With transition-state theory on optB88-vdW//r²SCAN+rVV10, we obtain for the reaction [C4H10O3P]* + Mo(PhEt)2 → [C4H10O3P]Mo(PhEt)* + PhEt (Mo(PhEt)2 = bis(ethylbenzene)molybdenum) at a full inhibitor layer of butylphosphonic acid (bound by BuPO3H2 + OH* → PC4H10O3* + H2O; 5.4 per nm²) on amorphous Al2O3 with 7.2 OH per nm² (1.11 nm² cell, gas at 10 Pa) (remark: not checked against measurements; crowded by its periodic images; from a constrained structure, not a true saddle; one patch of a glass that a learned potential made; the constraint may raise the top; the reference layer relaxed to a lower form; the separated products may be too high; the slab has a lower form; with estimated vibrations) a log10 of the net rate per site in s⁻¹, ignoring competing reactions (150 °C) of -37.0, a log10 of the net rate per site in s⁻¹, ignoring competing reactions (250 °C) of -30.4 and a log10 of the net rate per site in s⁻¹, ignoring competing reactions (350 °C) of -25.9.
Calculations on the reaction AlMe2(OiPr) → AlMe(OiPr)* + Me* (AlMe2(OiPr) = isopropoxodimethylaluminium) at a full inhibitor layer of butanethiol (bound by BuSH → C4H9S* + ½ H2; 6.1 per nm²) on Cu (111), bare (in-plane cell area 1.48 nm², pressure of the gas 10 Pa) with transition-state theory on rev-vdW-DF2//r²SCAN+rVV10 (remark: not checked against measurements; from a constrained structure, not a true saddle; the final products' energy is unknown; the inhibitors move aside, over an unknown barrier; with estimated vibrations) yield a log10 of the net rate per site in s⁻¹, ignoring competing reactions (150 °C) of -55.5, a log10 of the net rate per site in s⁻¹, ignoring competing reactions (250 °C) of -45.2 and a log10 of the net rate per site in s⁻¹, ignoring competing reactions (350 °C) of -38.2.
Calculations on the reaction RuCp2 → C10H9Ru* + H* (by C-H scission; RuCp2 = bis(cyclopentadienyl)ruthenium) on O-covered TiN(111) (1 ML O in the sites the next N layer would occupy), 1/3 of the O carrying H (in-plane cell area 0.93 nm², pressure of the gas 10 Pa) with transition-state theory on optB88-vdW//r²SCAN+rVV10 (remark: r2SCAN+rVV10 missed its lab check on sticking probabilities; a structure isn't fully relaxed; the product can fall back, so it assumes a further step that takes 1 s; with estimated vibrations) yield a log10 of the net rate per site in s⁻¹, ignoring competing reactions (150 °C) of -29.0, a log10 of the net rate per site in s⁻¹, ignoring competing reactions (250 °C) of -23.4, a log10 of the net rate per site in s⁻¹, ignoring competing reactions (350 °C) of -20.6 and a log10 of the net rate per site in s⁻¹, ignoring competing reactions (450 °C) of -19.5.
With transition-state theory on optB88-vdW//r²SCAN+rVV10, we obtain for the reaction [CH2O3S]H* + RuO4 → [CH2O3S]ORuO2(OH)* at a full inhibitor layer of methanesulfonic acid (bound by MeSO3H + OH* → CH3SO3* + H2O; 3.4 per nm²) on a-SiO<sub>2</sub> (4.1 OH/nm²) (in-plane cell area 1.45 nm², pressure of the gas 10 Pa) (remark: not checked against measurements; an unconfirmed saddle; one patch of a glass that a learned potential made; the slab has a lower form; with estimated vibrations) a log10 of the net rate per site in s⁻¹, ignoring competing reactions (150 °C) of -9.9, a log10 of the net rate per site in s⁻¹, ignoring competing reactions (250 °C) of -8.0 and a log10 of the net rate per site in s⁻¹, ignoring competing reactions (350 °C) of -6.7.
With transition-state theory on r²SCAN+rVV10, we obtain for the reaction Hf(NMe2)4 → HfC8H24N4(H)* (in which the surface's O-H bond parts, with what it took from the surface in brackets; Hf(NMe2)4 = tetrakis(dimethylamido)hafnium) at a full inhibitor layer of bis(dimethylamino)dimethylsilane (bound by SiMe2(NMe2)2 + H* → SiC4H12N* + C2H7N; 1.7 per nm²) on a-HfO<sub>2</sub> (6.7 OH/nm²) (in-plane cell area 1.19 nm², pressure of the gas 10 Pa) (remark: not checked against measurements; a product has no bond to the surface, and might desorb; one patch of a glass that a learned potential made; the product can fall back, so it assumes a further step that takes 1 s; with estimated vibrations) a log10 of the net rate per site in s⁻¹, ignoring competing reactions (150 °C) of -18.9, a log10 of the net rate per site in s⁻¹, ignoring competing reactions (250 °C) of -19.3 and a log10 of the net rate per site in s⁻¹, ignoring competing reactions (350 °C) of -19.5.
With transition-state theory on optB88-vdW//r²SCAN+rVV10, we obtain for the reaction C7H5O* + H2 → benzaldehyde + H* at a full inhibitor layer of benzaldehyde (bound by benzaldehyde → C7H5O* + ½ H2; 2.0 per nm²) on bare Mo(110) (1.54 nm² cell, gas at 10 Pa) (remark: r2SCAN+rVV10 missed its lab check on layers' densities and losses; a barrierless path may exist; the saddle covers only part of the step; the saddle may be that of another motion; the top comes before the co-reactant splits) a log10 of the net rate per site in s⁻¹, ignoring competing reactions (150 °C) of -22.8, a log10 of the net rate per site in s⁻¹, ignoring competing reactions (250 °C) of -16.3, a log10 of the net rate per site in s⁻¹, ignoring competing reactions (350 °C) of -12.3 and a log10 of the net rate per site in s⁻¹, ignoring competing reactions (450 °C) of -9.4.
Calculations on the reaction Ru(C6H6)(chd) → C12H13Ru* + H* (by C-H scission; Ru(C6H6)(chd) = (benzene)(1,3-cyclohexadiene)ruthenium) at a full inhibitor layer of bis(dimethylamino)dimethylsilane (bound by SiMe2(NMe2)2 → SiC6H17N2* + ½ H2; 1.9 per nm²), less one molecule per cell, on bare Ru(0001) (1.57 nm² cell, gas at 10 Pa) with transition-state theory on rev-vdW-DF2//r²SCAN+rVV10 (remark: not checked against measurements; a higher saddle may lie on the way; assumes that the H is carried off; with estimated vibrations) yield a log10 of the net rate per site in s⁻¹, ignoring competing reactions (150 °C) of 4.2, a log10 of the net rate per site in s⁻¹, ignoring competing reactions (250 °C) of 4.2 and a log10 of the net rate per site in s⁻¹, ignoring competing reactions (350 °C) of 4.1.
With transition-state theory on ωB97M-V//r²SCAN+rVV10, we obtain for the reaction N-H* + MoO2Cl2 → N-MoO2Cl* + HCl at a full inhibitor layer of CF3C2H4SH (bound by CF3C2H4SH + NH2* → C3H4SF3* + NH3; 3.4 per nm²) on amorphous Si3N4 with 4.3 NH2 and 4.3 NH per nm² (1.16 nm² cell, gas at 10 Pa) (remark: not checked against measurements; an unconfirmed saddle; its edge-sharing tetrahedra may be unusually reactive; one patch of a glass that a learned potential made; the separated products may be too high; the slab has a lower form; with estimated vibrations) a log10 of the net rate per site in s⁻¹, ignoring competing reactions (250 °C) of -10.7, a log10 of the net rate per site in s⁻¹, ignoring competing reactions (400 °C) of -8.3 and a log10 of the net rate per site in s⁻¹, ignoring competing reactions (550 °C) of -6.8.